ordered Mg0.25Cd0.25Zn0.5O (space group Pmm2), Hg_Zn, 1 in every 8 substituted by r2SCAN => lattice constant a 3.326 Å, lattice constant b 6.748 Å, lattice constant c 4.660 Å, mean distance from the doped site to its 4 nearest neighbours 2.253 Å, change in volume per atom 2.442 %
V3Ti5C2N2 (space group Cm), B_C (next to 3 Ti and 3 V), 1 in every 4 substituted by PBEsol => density of states within about 0.4 eV of the Fermi level 0.558 states/eV per atom
Hf3Te (space group I-4), (100) slab, 11.1 Å thick by PET-OMat-S (machine-learned potential) => surface energy 1.40 J/m2
Nb2IrPdSi2 (space group Pmc21) by MACE-MPA-0 (machine-learned potential) => bulk modulus 226 GPa
BiCd2AsO6 (space group Cmc21), Bi_Cd⁰, 40-atom simulation cell, with respect to the elemental phases by SevenNet-0 (machine-learned potential) => defect formation energy -0.09 eV
BaTlSb (space group P63mc), (10-10) surface, 12.6 Å film by r2SCAN => electron affinity 2.81 eV
InZn2Au2 (space group P4/mbm), (100) slab, 11.7 Å thick by r2SCAN => mean distance to the nearest neighbour 2.697 Å, distance between the film's outermost nuclei 10.06 Å, shortest distance between two atoms 2.640 Å
NaAuO2 (space group Cmcm), Mg substituting for Au, 1 in 8 by PBEsol => substitution energy -3.74 eV
Y4Zn3Al (space group Pmmm) by HSE06 => density of states within about 0.4 eV of the Fermi level 0.578 states/eV per atom
RhRuZr4 (space group P4/mmm), Zr_Rh⁰, 24-atom simulation cell, with respect to the elemental phases by PET-OMat-S (machine-learned potential) => defect formation energy 2.47 eV
RhRb2F6 (space group P-3m1), V_Rb⁰, 27-atom simulation cell, with respect to the elemental phases by r2SCAN+rVV10 => defect formation energy 5.98 eV
Al6InP4As3 (space group R3m), V_P⁰ (site 1 of 4), 42 atoms per supercell by PBEsol (remark: doubtful: it relaxed to a cell whose proportions differ from the given one's by over 8%) => net spin moment of the cell 0.750 μB, largest spin moment on one atom 0.068 μB
Ir2Y7Te2 (space group Imm2) by N12 => density of states within about 0.4 eV of the Fermi level 0.839 states/eV per atom
RuVTi2O6 (space group R3), v_Ti⁰ (site 2 of 2), 40 atoms per supercell by r2SCAN => density of states within about 0.4 eV of the Fermi level 0.185 states/eV per atom, spin polarisation near the Fermi level 82.53 %, net spin moment of the cell 8 μB, largest spin moment on one atom 1.639 μB
Sn5Ge4Si3 (space group Pm), neutral Ge vacancy (next to 2 Si and 2 Sn), 24-atom cell, from the pure elements by PBEsol (remark: doubtful) => defect formation energy 1.10 eV
InFeZr2, thin (110)-oriented layer, slab thickness of about 9 Å, indexed in the ordered cell, In atoms nearest the surface replaced with Sn by HSE06 => work function 3.98 eV